According to DFT-PBEsol, intermetallic FePdNi2 (R3m) has a volume of 12 Å³/atom. At the DFT (r2SCAN) level, SnPI (Cm) (+3.38% shear strain between [010] and [001]) shows an E(ε) − E(0) of 1.766 meV atom⁻¹ and a shearing stress of 0.521 GPa.